Crystal & Symmetry & System & Theory & Remark & Density of states within about 0.4 eV of the Fermi level [states/eV per atom] & Net spin moment of the cell [μB] & Largest spin moment on one atom [μB] \\
\hline
Pt₂Pd intermetallic & I4/mmm & Ni_Pt, substituted fraction x = 1/18 & SCAN+rVV10 & doubtful: the run may have ended in a false, metastable or unconverged electronic or spin state & 1.503 & 0.036 & 0.002 \\